Calculated properties

intermetallic WMo (Cmmm), (100) surface plane, 4.7 Å thick; DFT (PBEsol); electronic DOS in a window of about ±0.2 eV centered on the Fermi energy 1.850 states/eV per atom
intermetallic W$_{3}$Mo$_{2}$ (C2/m); vdW-DF-cx; electronic DOS in a window of about ±0.2 eV centered on the Fermi energy 0.524 states/eV per atom
intermetallic BeHg$_{2}$Zn (P2$_{1}$), (001) surface plane, 6.3 Å thick; DFT (PBEsol); electronic DOS in a window of about ±0.2 eV centered on the Fermi energy 0.476 states/eV per atom
YCuCoP2 (I-4m2); DFT-LDA; electronic DOS in a window of about ±0.2 eV centered on the Fermi energy 0.351 states/eV per atom